Calculated properties

According to DFT (r2SCAN), Ti6Zn2As [P-62m] has an E_form of -0.40 eV/atom.
At the DFT (r2SCAN) level, MgPt2In [P4/mmm] shows an E_form of -0.71 eV/atom.
According to DFT (LDA), InGaSb2 [P3m1] has an E_form of -0.08 eV/atom.
At the r²SCAN+SOC level, Cd4ZnS2Se3 [Imm2] shows an E_form of -0.80 eV/atom.
At the DFT (PBEsol) level, Mg2Si2PSb3 [C2] shows an E_form of -0.10 eV/atom.
At the OFR2 level, Au4Mg3In5 [P-43m] shows an E_form of -0.40 eV/atom.
According to DFT (LDA), In2Al [C2/m] (remark: doubtful: it includes the strain energy of another functional's geometry) has an E_form of 0.11 eV/atom.
At the rMS-RPBEl level, ZrCuSiP [P4/nmm] (remark: doubtful: it includes the strain energy of another functional's geometry) shows an E_form of -0.73 eV/atom.
According to vdW-DF-cx, BaSiF6 [Fm-3m] has an E_form of -3.52 eV/atom. When BaSiF6 (R-3m) is measured, the formation enthalpy is -2894 kJ/mol (298 K).
At the DFT (PBEsol) level, Hf3VCN3 [I4mm] (remark: not the ground state) shows an E_form of -1.48 eV/atom.
According to hybrid DFT (HSE06), Cd3SnS4 [P4/mmm] has an E_form of -0.56 eV/atom.
According to optB86b-vdW, Y4ZrNbZn6 [C2/m] (remark: doubtful: it includes the strain energy of another functional's geometry) has an E_form of -0.23 eV/atom.
At the DFT (r2SCAN) level, YAgS2 [P3m1] shows an E_form of -1.59 eV/atom.
At the DFT (r2SCAN) level, Sr2PtCu3 [R-3m] shows an E_form of -0.24 eV/atom.
At the DFT (PBEsol) level, YAu2Mg2 [I4/mmm] shows an E_form of -0.62 eV/atom.
According to SevenNet-0 (machine-learned potential), ZrCuSi [P-6m2] has an E_form of -0.63 eV/atom.
According to DFT (LDA), CdHgZn2Te2Se2 [Cm] (remark: doubtful: it includes the strain energy of another functional's geometry) has an E_form of -0.35 eV/atom.
At the MACE-MPA-0 (machine-learned potential) level, NaCa2InBr6 [R3] shows an E_form of -1.82 eV/atom.
According to hybrid DFT (HSE06), SrCaAl [P4/nmm] has an E_form of -0.09 eV/atom.
At the DFT (r2SCAN) level, Rb2ZnSiTe4 [I-42m] shows an E_form of -0.75 eV/atom.
At the optB86b-vdW level, Zr3Mg [Pmmm] shows an E_form of 0.03 eV/atom.
According to DFT (r2SCAN), Ti3Sn [Pm-3n] has an E_form of -0.32 eV/atom.
According to DFT (r2SCAN), Cd5S4Se [Imm2] has an E_form of -0.81 eV/atom.
At the optB86b-vdW level, CdIn4P4Se [R3m] shows an E_form of -0.26 eV/atom.
According to MACE-MPA-0 (machine-learned potential), K3BAs2 [C2/c] has an E_form of -0.36 eV/atom.
At the DFT (LDA) level, Be2ZnCdSe4 [I-4] shows an E_form of -0.69 eV/atom.
According to hybrid DFT (HSE06), Al2Sc3N5 [C2/m] has an E_form of -1.69 eV/atom.
At the rVV10 level, WTiMoS6 [P3m1] shows an E_form of -1.04 eV/atom.
According to WC, NbRh2Pd [P4/mmm] has an E_form of -0.48 eV/atom.
At the DFT (PBEsol) level, RbAu2PS4 [I222] shows an E_form of -0.45 eV/atom.
According to MS2, ZrPdGe [P63mc] has an E_form of -0.91 eV/atom.
According to hybrid DFT (HSE06), PtCuGa4 [P4/mmm] (remark: doubtful: it includes the strain energy of another functional's geometry) has an E_form of -0.40 eV/atom.